Calculated properties

We ran N12-SX on InGaTe2I2 (P1, no. 1) (remark: doubtful: it includes the strain energy of another functional's geometry) and found that its enthalpy of mixing ΔH_mix from the C2/m end members InTeI and GaTeI is 8.270 meV/atom.